At the DD-r2SCAN + one-dimensional multiphonon theory with HSE06 coupling level, the point defect F_O in theta-aluminum oxide (on the O site with 3 Al neighbours at a mean 1.79 Å, net spin 1 μB at charge 0 and 0 μB at charge -1, in a metastable form at charge -1) (remark: one charge is never the lowest (negative U); near or past the s-wave limit, so it only shows fast capture; such values missed their lab check badly, and real capture can be far faster) shows a direct nonradiative multiphonon electron capture cross section at T = 300 K, initial charge state 0 of 1.4e-13 cm². According to r2SCAN + one-dimensional multiphonon theory with HSE06 coupling, the Si_Al–Va_Al center in wurtzite aluminum nitride (net spin 3 μB at charge +1 and 2 μB at charge 0) (remark: the spin is unsure; such values missed their lab check badly, and real capture can be far faster) has a direct nonradiative multiphonon hole capture cross section at T = 300 K, initial charge state 0 of 3.3e-16 cm². At the r2SCAN + one-dimensional multiphonon theory with HSE06 coupling level, the C_O–Si_Hf center in monoclinic hafnia [P21/c, monoclinic] (on the O site with 4 Hf neighbours at a mean 2.20 Å, net spin 1 μB at charge -1 and 0 μB at charge -2) (remark: one charge is never the lowest (negative U); such values missed their lab check badly, and real capture can be far faster) shows a direct nonradiative multiphonon electron capture cross section at T = 300 K, initial charge state -1 of 5e-19 cm². At the r2SCAN + one-dimensional multiphonon theory with HSE06 coupling level, the Al_Si–O_N center in β-silicon nitride (on the N site with 3 Si neighbours at a mean 1.73 Å, net spin 1 μB at charge -1 and 0 μB at charge -2) (remark: one charge is never the lowest (negative U); the pair isn't bound at some charges; from an extrapolated curve; other routes probably dominate; such values missed their lab check badly, and real capture can be far faster) shows a direct nonradiative multiphonon hole capture cross section at T = 300 K, initial charge state -2 of 1.3e-22 cm². According to DD-r2SCAN + one-dimensional multiphonon theory with HSE06 coupling, Ga on Zn's site next to a vacancy of O in wurtzite ZnO [P63mc] (net spin 0 μB at charge +3 and 1 μB at charge +2, in a metastable form at charge +2) (remark: one charge is never the lowest (negative U); the pair isn't bound at some charges; from an extrapolated curve; near or past the s-wave limit, so it only shows fast capture; such values missed their lab check badly, and real capture can be far faster) has a direct nonradiative multiphonon electron capture cross section at T = 300 K, initial charge state +3 of 2.8e-11 cm². At the r2SCAN + one-dimensional multiphonon theory with HSE06 coupling level, the Mg_Ga–Va_Ga center in wurtzite gallium nitride (net spin 2 μB at charge +2 and 1 μB at charge +1) (remark: the same atoms are lower as another defect; one charge would lose its carrier to a band; such values missed their lab check badly, and real capture can be far faster) shows a direct nonradiative multiphonon hole capture cross section at T = 300 K, initial charge state +1 of 6e-21 cm². At the HSE06 + one-dimensional multiphonon theory level, Ga on Si's site in 3C-SiC [F-43m] (net spin 1 μB at charge 0 and 0 μB at charge -1) (remark: other routes probably dominate; such values missed their lab check badly, and real capture can be far faster) shows a direct nonradiative multiphonon electron capture cross section at T = 300 K, initial charge state 0 of 3.1e-24 cm², a direct nonradiative multiphonon electron capture cross section at T = 450 K, initial charge state 0 of 2.8e-23 cm², an electron capture coefficient Cn at 300 K by direct multiphonon capture, initial charge state 0 of 6.5e-17 cm³/s and a thermal activation energy of σn near 300 K, electron capture at q = 0 of 0.11 eV. According to HSE06 + one-dimensional multiphonon theory, the C_O–H_i center in beta-gallium(III) oxide (on the O site with 3 Ga neighbours at a mean 1.91 Å, net spin 1 μB at charge +2 and 0 μB at charge +1, in a metastable form at charge +1) (remark: it has rearranged away from the named sites; one charge is never the lowest (negative U); the host also self-traps holes; the repulsion is overstated; depends on where the coupling is taken; such values missed their lab check badly, and real capture can be far faster) has a direct nonradiative multiphonon hole capture cross section at T = 300 K, initial charge state +1 of 3.8e-19 cm², a direct nonradiative multiphonon hole capture cross section at T = 150 K, initial charge state +1 of 1.1e-20 cm², a direct nonradiative multiphonon hole capture cross section at T = 450 K, initial charge state +1 of 2.3e-18 cm², a hole capture coefficient Cp at 300 K by direct multiphonon capture, initial charge state +1 of 2.3e-12 cm³/s and an Ea of the hole-capture cross-section σp(T) around 300 K (initial charge state q = +1) of 0.12 eV. According to DD-r2SCAN + one-dimensional multiphonon theory with HSE06 coupling, Mn on Ti's site in rutile TiO2 [P42/mnm] (net spin 4 μB at charge -1 and 5 μB at charge -2) (remark: depends on the cell's size; the host also self-traps holes; from an extrapolated curve; other routes probably dominate; such values missed their lab check badly, and real capture can be far faster) has a direct nonradiative multiphonon hole capture cross section at T = 300 K, initial charge state -2 of 3.6e-23 cm². At the r2SCAN + one-dimensional multiphonon theory with HSE06 coupling level, the point defect Au_Hf in HZO (HfZrO4) [Pc, monoclinic] (net spin 1 μB at charge -2 and 0 μB at charge -3) (remark: it has rearranged away from the named sites; one vibration describes it poorly; the host also self-traps holes; other routes probably dominate; depends on where the coupling is taken; such values missed their lab check badly, and real capture can be far faster) shows a direct nonradiative multiphonon hole capture cross section at T = 300 K, initial charge state -3 of 1.3e-17 cm². According to HSE06 + one-dimensional multiphonon theory, the Zr_Si–O_i center in low quartz (silica) (net spin 1 μB at charge +1 and 0 μB at charge 0) (remark: it has rearranged away from the named sites; one vibration describes it poorly; near or past the s-wave limit, so it only shows fast capture; such values missed their lab check badly, and real capture can be far faster) has a direct nonradiative multiphonon hole capture cross section at T = 300 K, initial charge state 0 of 1.8e-14 cm², a direct nonradiative multiphonon hole capture cross section at T = 150 K, initial charge state 0 of 2.7e-14 cm², a direct nonradiative multiphonon hole capture cross section at T = 450 K, initial charge state 0 of 1.4e-14 cm², a hole capture coefficient Cp at 300 K by direct multiphonon capture, initial charge state 0 of 1e-07 cm³/s and an Ea of the hole-capture cross-section σp(T) around 300 K (initial charge state q = 0) of -0.02 eV. At the DD-r2SCAN + one-dimensional multiphonon theory with HSE06 coupling level, Cu on Sn's site in rutile SnO2 [P42/mnm] (net spin 3 μB at charge 0 and 2 μB at charge -1) (remark: the spin is unsure; the carrier changes its orbital on the way; other routes probably dominate; such values missed their lab check badly, and real capture can be far faster) shows a direct nonradiative multiphonon electron capture cross section at T = 300 K, initial charge state 0 of 9.5e-24 cm².